Simulation summary

We ran DFT-LDA on VFeCoAl intermetallic (space group #216) and found that its unit-cell parameter a is 5.603 Å, its density is 7.275 g/cm^3, its mean distance to the closest neighbouring atom is 2.426 Å and its minimum atomic pair distance r_min is 2.426 Å.